First-principles data

* Ta5Mn4Ni (space group P4/mmm), at 4 GPa: r2SCAN-L D(E) averaged from about 0.2 eV below to about 0.2 eV above EF 0.582 states/eV per atom